First-principles data

Q: What does r2SCAN-D4//PBE0-D3(BJ) give for the gas-phase reaction Si(OMe)3(OEt) → Si(OMe)3 + OEt (remark: not checked against measurements)?
A: The bond dissociation enthalpy, ΔH_298 is 481.6 kJ mol⁻¹.

Q: What does PBEsol give for W [Im-3m] (under a constant hydrostatic tension of 2 GPa)?
A: The lattice parameter along the a axis is 3.160 Å.
In experiments on W (bcc, Im-3m) at ambient pressure, a = 3.17 Å.

Task: estimate the r2SCAN on HSE06 geometries result for Mn on Si's site in 4H-SiC [P63mc] (4H polytype, charge -1, spin 2, on the quasi-cubic site of Si, about Cs symmetry, nucleus: Si with 4 C at 1.83 to 1.90 Å, 3.09 Å from the atom with the most spin, mean of 2 alike, the lower in isotropic coupling's size of 2 such) (remark: the isotropic part lacks core polarization).
Answer: Si-29 contact hyperfine constant -6.80 MHz and ²⁹Si anisotropic hyperfine parameter b (with A∥ = a + 2b) -0.56 MHz

Q: What does r2SCAN+rVV10 give for a 3-layer stack of GaSe in AbbA CaaC AccA stacking (sites lettered from the bottom, anions in capitals) (remark: not checked against measurements)?
A: The difference in mean electrostatic potential at the atomic sites (layer 2 minus layer 1, counted from the bottom) is 25.8 mV, the 2D electron density gained by layer 2 from layer 1 beneath it is -0.71 ×10¹² cm⁻², the difference in mean electrostatic potential at the atomic sites (layer 3 minus layer 2, counted from the bottom) is -8.1 mV and the 2D electron density gained by layer 3 from layer 2 beneath it is 0.08 ×10¹² cm⁻².

Q: What does HSEsol give for the Pb_{Hf} defect in monoclinic HfO2 [P21/c] (most stable geometry for each charge state) (remark: not checked against measurements)?
A: The defect relaxation volume in charge state -2 at EF = E_VBM is 18.1 Å³, the Ω_rel for q = -2 with EF at the conduction-band minimum is 14.5 Å³, the rate of change of the formation energy with equibiaxial tensile strain in (001), charge -2, Fermi level at the top of the valence band is -334 meV/% and the dE^f/dε under [100] uniaxial tension, charge state -2, EF = EV is -183 meV/%.

Q: What does rev-vdW-DF2 give for the H-transfer step from adsorbed CHNH2 to the Ir(111) surface, CHNH2* → CNH2* + H* (remark: this method missed its lab check)?
A: The Ea from the adsorbed reactant is 0.86 eV.

Q: What does transition-state theory on CCSD(T)//PBE0-D3(BJ) give for the gas-phase reaction AlH2(NEtMe) → AlH2(NHMe) + C2H4 (remark: not checked against measurements)?
A: The base-10 logarithm of the high-pressure limiting rate constant (in s⁻¹) at 200 °C is -21.3, the base-10 logarithm of the high-pressure limiting rate constant (in s⁻¹) at 300 °C is -15.2 and the base-10 logarithm of the high-pressure limiting rate constant (in s⁻¹) at 400 °C is -10.9.

Task: estimate the ωB97X-D3(BJ) result for gaseous AsCl2(NCO)⁻ (doublet, anion of: dichloro(isocyanato)arsine).
Answer: zero-point energy 0.405 eV, minimum harmonic frequency ω_min 43 cm^-1 and highest harmonic frequency 2315 cm^-1